{"formula": "the reaction Sc(Me-amd)3* → Sc(CH3NC(CH3)NCH2)(Me-amd)2* + H* on Al/Sc-terminated Al3Sc(111) precovered with 2.0 Me-amd per nm²", "case": "2.03 nm² cell, Me-amd: N,N'-dimethylacetamidinate", "xc": "rev-vdW-DF2", "remark": "this method missed its lab check on clean surfaces' barriers; the layer rearranges into a higher form than its reference, and a lower one may exist; any barrier to entering the layer is left out", "TS energy vs. gas-phase reactant [eV]": 0.22}
{"formula": "Mg3CdTe4", "sg": "P-43m, cubic", "case": "substitutional Ti on the Mg site, alloy with an ordered atomic arrangement", "xc": "HSE06 hybrid DFT", "remark": "this method missed its lab check on levels", "free-to-bound emission linewidth at 300 K (electron capture in charge state +1) [eV]": 0.31}
{"formula": "Ge(110), with one F on each top Ge atom", "case": "etch step F(g) → F (on the site's own Ge), with the surface's Ge-Ge (the named bond) parted (the first reaction of F• near the Ge-Ge chain bond of (*Ge)(*GeF)GeF2; once the site has reacted with 1 F2), 1.36 nm² cell", "xc": "HSE06-D3(BJ)//r2SCAN+rVV10", "remark": "not checked against measurements", "ΔE_rxn (separated reactants → product) [eV]": -3.04}
{"formula": "clean silicon (111) surface with its 2×2 adatom–rest-atom reconstruction", "case": "S atom (in SH; bonded to H, and to Si of the surface) of reacted H2S (split into SH (on Si) and H (on Si)), surface coverage 0.65 nm⁻²", "xc": "HSE06 ΔSCF on r2SCAN+rVV10 geometries", "remark": "its lab check passed, but had no case like this; the real surface's full reconstruction is left out; other products may be lower", "S 2p3/2 binding energy (referenced to the vacuum level of the adsorbate-free surface, calibrated to one measured line) [eV]": 167.18}
{"formula": "Aurivillius-phase strontium bismuth tantalum oxide", "sg": "Cmc21, orthorhombic", "case": "substitutional Gd on the Ta site, chemical potentials referenced to the elemental phases", "xc": "r2SCAN with HSE06 band edges", "remark": "not converged with the cell's size; the guest's 4f shell is frozen; not checked against measurements", "E_form (E_F at midgap) [eV]": 2.56, "ground-state defect charge for E_F − E_V = E_g/2 [e]": -2}
{"formula": "CuCl(110)", "case": "reaction Cu* + Cl* + 2 PEt3(g) → Cu vacancy + CuCl(PEt3)2(g) at a top Cu atom (originally bonded to 3 Cl), 1.60 nm² cell", "xc": "r2SCAN+rVV10", "remark": "not checked against measurements; the whole slab distorted, so it may not be the real surface", "overall ΔE per removed atom [eV]": -0.74}
{"formula": "bixbyite diindium trioxide", "case": "substitutional Ga on the In site paired with substitutional Al on the In site, charge +1, spin 1/2, on the In site with 6 O at a mean 2.18 Å and the In site with 6 O at a mean 2.19 Å, about C1 symmetry, nucleus: O with 1 Al at 2.05 Å, 1 Ga at 2.06 Å and 2 In at 2.30 to 2.36 Å, 2.53 Å from the atom with the most spin", "xc": "r2SCAN on HSE06 geometries", "C_Q(¹⁷O) [MHz]": 4.10, "atomic spin population (Voronoi partitioning) [electrons]": 0.135}
{"formula": "alpha-cristobalite SiO2 (101) surface, single silanol coverage 4.9 /nm²", "case": "reaction O-Fe(C5H5)* + H2 → O-FeH* + CpH (co-reactant's ligand exchange; following O-H* + FeCp2 → O-Fe(C5H5)* + CpH; the grafted Fe is bonded to one O and one OH of the surface), slab model with a 1.63 nm² lateral cell", "xc": "HSE06-D3(BJ)//r2SCAN+rVV10", "remark": "r2SCAN+rVV10 missed its lab check on barriers", "activation barrier relative to the adsorbed state [eV]": 1.15, "saddle-point energy relative to the separated reactants [eV]": 1.09, "energy barrier of the reverse surface reaction, from adsorbed products [eV]": 0.74, "energetic span of the reaction path, desorption included (largest rise from any state to a later one) [eV]": 1.18}
{"formula": "HfSiO4 (hafnium(IV) silicate)", "sg": "I41/amd, tetragonal", "case": "substitutional Cu on the Hf site, charge -1, spin 1, about C2v symmetry, nucleus: Si with 4 O at 1.61 to 1.63 Å, 2.67 Å from the atom with the most spin", "xc": "DD-PBE0 on HSE06 geometries", "atomic spin population (Voronoi partitioning) [electrons]": -0.003}
{"formula": "amorphous indium zinc oxide with an atomic In:Zn ratio of 2:1", "case": "O atom (bonded to 3 In; to 4 In without the defect; 2.73 Å from the defect) at an O vacancy (charge +2; the missing O was bonded to 3 In and 1 Zn; nearest metals Zn at 2.1 Å, In at 2.4 Å, In at 2.5 Å, In at 3.0 Å and Zn at 3.7 Å)", "xc": "r2SCAN meta-GGA", "remark": "not checked against measurements; a learned potential made the glass; includes a lasting rearrangement of the glass; without the cell's charged background, about 0.2 eV higher per unit of positive charge; with the core hole its sign may differ", "initial-state chemical shift of the O 1s binding energy from its mean in the defect-free film [eV]": -0.09, "O 1s BE shift (initial state only, same atom, defective minus pristine) [eV]": -0.25}
{"formula": "anatase titanium(IV) oxide", "sg": "I41/amd, tetragonal", "case": "substitutional N on the O site paired with substitutional Mg on the Ti site, charge 0, spin 1/2, about Cs symmetry, nucleus: O with 1 N at 1.36 Å and 3 Ti at 2.06 to 2.60 Å, 1.36 Å from the atom with the most spin", "xc": "PBEsol on HSE06 geometries", "¹⁷O Fermi contact term [MHz]": -14.4, "¹⁷O anisotropic hfi parameter (A∥ − a)/2 [MHz]": -52.8, "C_Q(¹⁷O) [MHz]": -9.34, "atomic spin population (Voronoi partitioning) [electrons]": 0.307}
{"formula": "transition state for the gas-phase protolysis reaction CoCl2 + HCOOH → Co(HCOO)Cl + HCl", "case": "2S+1 = 4", "xc": "ωB97X-D3(BJ)", "absolute value of the imaginary frequency [1/cm]": 192, "q_Hirshfeld (first reactant fragment) [e]": 0.12, "summed atomic spin populations Σρ_spin of the reactant 1 fragment": 2.90}